DFT results

When Sr2Zn2Sb2O (P63/mmc) is calculated with DFT-r2SCAN, the electron band mass is 0.27 mₑ.

When C10H10K2O8S2 (P21/c, no. 14) is calculated with r2SCAN+rVV10, the electron band mass is 1.80 mₑ.

We ran r2SCAN+rVV10 on Li2BaGeTe4 (I-42m, no. 121) and found that its electron band mass is 0.32 mₑ.

We ran DFT-r2SCAN on Zn3O(SO4)2 (zinc oxysulfate) (P21/m, no. 11) and found that its electron band mass is 0.46 mₑ.

We ran DFT-r2SCAN on Cs4La3YO8 (R-3m, no. 166) and found that its electron band mass is 0.57 mₑ.

When Ag3Cd2RuO6 (C2/m) is calculated with DFT-r2SCAN, the electron band mass is 1.60 mₑ.

When K4AgAuP2 (C2/m, no. 12) is calculated with r2SCAN+rVV10, the electron band mass is 0.34 mₑ.

We ran DFT-r2SCAN on LiAlAs2O7 (C2) and found that its electron band mass is 0.48 mₑ.

We ran r2SCAN+rVV10 on K2OsCOBr5 (Pnma, no. 62) and found that its electron band mass is 33.00 mₑ.

When SrCaCu2O4 (I4/mmm, no. 139) is calculated with DFT-r2SCAN, the electron band mass is 0.76 mₑ.

We ran DFT-r2SCAN on K2TiF6 (potassium hexafluorotitanate) (P63mc, no. 186) and found that its electron band mass is 50.00 mₑ.

When BiTiWO6 (C2, no. 5) is calculated with r2SCAN+U, the electron band mass is 1.20 mₑ.

When pyrochlore Y2V2O7 is calculated with r2SCAN+U, the electron band mass is 0.61 mₑ.

When SrGa2Cl8 (P2/c, no. 13) is calculated with r2SCAN+rVV10, the electron band mass is 0.60 mₑ.

When Y2Hf2O5Se2 (I4/mmm) is calculated with DFT-r2SCAN, the electron band mass is 0.73 mₑ.

We ran DFT-r2SCAN on KLiCu2Se2 (P-3m1, no. 164) and found that its electron band mass is 0.15 mₑ.

We ran DFT-r2SCAN on Cs2AgPu3O12 (R-3m, no. 166) and found that its electron band mass is 2.10 mₑ.

We ran r2SCAN+rVV10 on As2OS2 (P1, no. 1) and found that its electron band mass is 0.34 mₑ.

When Rb2AgCuF6 (Fm-3m, no. 225) is calculated with DFT-r2SCAN, the electron band mass is 1.20 mₑ.

When CrVS3 (R-3) is calculated with DFT-r2SCAN, the electron band mass is 3.90 mₑ.

We ran r2SCAN+rVV10 on SnCl2·2H2O (P21/c, no. 14) and found that its electron band mass is 1.40 mₑ.

When K2CeHgS4 (P2/m, no. 10) is calculated with r2SCAN+rVV10, the electron band mass is 42.00 mₑ.

When C5H6N4O (P21/c, no. 14) is calculated with r2SCAN+rVV10, the electron band mass is 4.60 mₑ.

When Tl2HfW3O12 (R-3m) is calculated with DFT-r2SCAN, the electron band mass is 1.50 mₑ.